titanium iron antimonide (Ti<sub>2</sub>Fe<sub>3</sub>Sb<sub>2</sub>) (No. 160) by DFT (PBEsol) -> average volume per atom 14.5 Å^3/atom
β-MoB2 (R-3m) by DFT (PBEsol) -> DOS within ~0.4 eV of E<sub>F</sub> 0.290 states/eV per atom